Simulation summary

Calculations on a neutral S interstitial in Cd4Mg2S5Te (P3m1) (48-atom cell, from the pure elements) with PBE+D3 (remark: doubtful: it includes the strain energy of another functional's geometry) yield a defect formation energy of 1.39 eV.
With MACE-MPA-0 (machine-learned potential), we obtain for V_{Hf}⁰ in HfZrO₄ (HZO) (C2/m, No. 12) (36 atoms per supercell, pure elements as reference) a defect formation energy of 15.80 eV.
Calculations on Pt_{Ru}⁰ in Ru₃Pt intermetallic (Pm3̄m, No. 221) (32-atom simulation cell, Pt-rich chemical potentials) with PET-OMAD-S (machine-learned potential) yield a defect formation energy of -0.03 eV.
With PET-OMAD-S (machine-learned potential), we obtain for V_{Te}⁰ (site 1 of 4) in GeBi₄Te₇ (P3̄m1, No. 164) (36 atoms per supercell, pure elements as reference) (remark: doubtful: it includes the strain energy of another functional's geometry) a defect formation energy of 1.44 eV.
Calculations on Heᵢ⁰ in HfZrCN (R3m, No. 160) (28 atoms per supercell, pure elements as reference) with r2SCAN meta-GGA yield a defect formation energy of 3.95 eV.
With PET-OMat-S+D3(BJ) (machine-learned potential), we obtain for V_{Ga}⁰ (site 2 of 2) in In₂Ga₂Se₃Te (P3m1, No. 156) (biaxially strained by -3% in the (0001) plane (ordered-cell indices), supercell of 32 atoms, chemical potentials of the pure elements) a defect formation energy of 1.88 eV.
With PBEsol+D3, we obtain for a neutral P vacancy in K4ZnP2 (R-3m) (28-atom cell, from the pure elements) (remark: doubtful: it includes the strain energy of another functional's geometry) a defect formation energy of 2.76 eV.
With rSCAN, we obtain for V_{Sn}⁰ in CdSnO₃ (cadmium metastannate) (C2/m, No. 12) (30 atoms per supercell, pure elements as reference) (remark: doubtful: it includes the strain energy of another functional's geometry) a defect formation energy of 10.94 eV.
Calculations on V_{C}⁰ (next to 4 Si) in GeSi₂C₂Sn (P3m1, No. 156) (24 atoms per supercell, pure elements as reference) with SevenNet-l3i5 (machine-learned potential) yield a defect formation energy of -0.84 eV.
Calculations on Liᵢ⁰ in HfZrGe₂O₈ (I4̄, No. 82) (24 atoms per supercell, pure elements as reference) with DFT (PBE) yield a defect formation energy of 1.30 eV.
Experiment gives Fe (α, Im-3m) a vacancy formation energy of 1.6 eV (paramagnetic). With MACE-MPA-0 (machine-learned potential), we obtain for a neutral Fe vacancy in bcc Fe (Im-3m) (32-atom cell, from the pure elements) a defect formation energy of 2.20 eV.
With DFT-LDA, we obtain for Cᵢ⁰ in PdZn intermetallic (R3̄m, No. 166) (32-atom simulation cell, Pd-rich chemical potentials) (remark: doubtful) a defect formation energy of 3.01 eV.
With DFT-LDA, we obtain for V_{Zn}⁰ in ZnSnN₂ (zinc tin nitride) (R3m, No. 160) (28 atoms per supercell, pure elements as reference) (remark: doubtful: it includes the strain energy of another functional's geometry) a defect formation energy of 4.76 eV.
Calculations on a neutral Se-on-S antisite (next to 3 Be and 1 Mg) in BeMg2S2Se (P3m1) (24-atom cell, from the pure elements) with MS2 (remark: doubtful: it includes the strain energy of another functional's geometry) yield a defect formation energy of 0.19 eV.
With DFT (PBEsol), we obtain for Si_{Ge}⁰ (site 2 of 4) in Ge₂SiN₄ (Pm, No. 6) (28 atoms per supercell, pure elements as reference) a defect formation energy of -2.61 eV.
Calculations on V_{O}⁰ (next to 5 Mg and 1 Zn) in Mg₂ZnO₃ (magnesium zinc oxide) (P2₁/m, No. 11) (24 atoms per supercell, pure elements as reference) with PBE+D3(BJ) (remark: doubtful: it includes the strain energy of another functional's geometry) yield a defect formation energy of 6.08 eV.